DFT results

With r2SCAN+rVV10, we obtain for LaTa3W3MoS14 (space group P6_3/m) a mean atomic volume of 20 A^3/atom.

With r2SCAN, we obtain for GdBi11O12(CO3)(SO3)5 (space group P1) (remark: the magnetic order is undecided) a net magnetic moment μ of 0.1 Bohr magnetons per atom.

With r2SCAN, we obtain for CaCdW2O8 (space group I-4) a formation energy of -2.5 eV/atom.

With r2SCAN, we obtain for the Sc2WOs3 (0001) surface (space group P-3m1) a specific surface energy of 2.5 J m-2.